Computed values

chlorine incorporated in place of oxygen in an amorphous oxide of In, Ga and Zn in the atomic ratio 2:1:1, on a threefold-coordinated O site with Ga (1.83, 1.84 Å) and Zn (2.03 Å) neighbors in the pristine host / HSE06 (relaxed in HSE06) (remark: a learned potential made the glass; not checked against measurements; one site in one model) / Fermi level, counted upwards from the conduction band minimum, at which the ion takes two electrons and parts into a neutral O vacancy and a distant ion (charge +1) 0.10 eV
Cl_O in amorphous In-Ga oxide (In:Ga = 3:1), on a threefold-coordinated O site with Ga (1.84, 1.88 Å) and In (2.18 Å) neighbors in the pristine host / HSE06 (remark: a learned potential made the glass; not checked against measurements; one site in one model) / Fermi level, counted upwards from the conduction band minimum, at which the ion takes two electrons and parts into a neutral O vacancy and a distant ion (charge +1) 0.68 eV
F_O defect in melt-quenched amorphous InGaZnO$_{4}$ (quench rate: 3 K/ps), on O site, pre-defect bond distances to Ga/Zn/In = 1.87/2.06/2.12 Å / DD-PBE0 (remark: a learned potential made the glass; not checked against measurements; one site in one model; includes a lasting rearrangement of the glass) / Fermi level, counted upwards from the conduction band minimum, at which the ion takes two electrons and parts into a neutral O vacancy and a distant ion (charge +1) 0.13 eV
F on O's site in amorphous In-Ga-Zn oxide (In:Ga:Zn = 2:1:2), at an O site originally bonded to Zn at 1.97 Å, In at 2.04 Å, In at 2.09 Å / DD-PBE0 (remark: a learned potential made the glass; not checked against measurements; one site in one model) / Fermi level, counted upwards from the conduction band minimum, at which the ion takes two electrons and parts into a neutral O vacancy and a distant ion (charge +1) 0.59 eV
fluorine incorporated in place of oxygen in an amorphous oxide of In, Ga and Zn in the atomic ratio 3:2:1, on a threefold-coordinated O site with Ga (1.85, 1.88 Å) and In (2.20 Å) neighbors in the pristine host / HSE06 (remark: a learned potential made the glass; not checked against measurements; one site in one model) / Fermi level, counted upwards from the conduction band minimum, at which the ion takes two electrons and parts into a neutral O vacancy and a distant ion (charge +1) 0.65 eV
F_O in amorphous Ga-Zn oxide (Ga:Zn = 2:1), at the oxygen site whose three bonds to gallium measured 1.85, 1.90 and 1.90 Å before defect formation / DD-PBE0 (remark: a learned potential made the glass; not checked against measurements; one site in one model) / Fermi level, counted upwards from the conduction band minimum, at which the ion takes two electrons and parts into a neutral O vacancy and a distant ion (charge +1) -0.62 eV
Cl on O's site in amorphous In-Zn oxide (In:Zn = 1:5), at an O site originally bonded to Zn at 2.00 Å, Zn at 2.11 Å, In at 2.15 Å, In at 2.21 Å / HSE06 (relaxed in HSE06) (remark: a learned potential made the glass; not checked against measurements; one site in one model; may include the glass's own relaxation) / Fermi level, counted upwards from the conduction band minimum, at which the ion takes two electrons and parts into a neutral O vacancy and a distant ion (charge +1) 0.55 eV
F_O in amorphous In-Ga oxide (In:Ga = 1:5), on a threefold-coordinated O site with Ga (1.87, 1.89 Å) and In (2.13 Å) neighbors in the pristine host / HSE06 (relaxed in HSE06) (remark: a learned potential made the glass; not checked against measurements; one site in one model) / Fermi level, counted upwards from the conduction band minimum, at which the ion takes two electrons and parts into a neutral O vacancy and a distant ion (charge +1) 0.38 eV
fluorine incorporated in place of oxygen in an amorphous oxide of In, Ga and Zn in the atomic ratio 3:1:2, where the removed O had bonds to Ga (1.85 Å), Zn (2.02 and 2.05 Å) and In (2.11 Å) / DD-PBE0 (remark: a learned potential made the glass; not checked against measurements; one site in one model) / Fermi level, counted upwards from the conduction band minimum, at which the ion takes two electrons and parts into a neutral O vacancy and a distant ion (charge +1) 0.24 eV